Simulation summary

I6Rb2Sn in #14
functional: PBEsol
heat of formation: -1.1 eV atom⁻¹

LaCeCuO4 in Cmcm
functional: PBEsol
heat of formation: -2.8 eV atom⁻¹

MoSi6TaW in #107
functional: rev-vdW-DF2
remark: doubtful: it includes the strain energy of another functional's geometry
heat of formation: -0.3 eV atom⁻¹

ordered Ba0.5Ca0.5PbSn2O6 in #123
functional: SCAN
remark: doubtful: it includes the strain energy of another functional's geometry
heat of formation: -2.0 eV atom⁻¹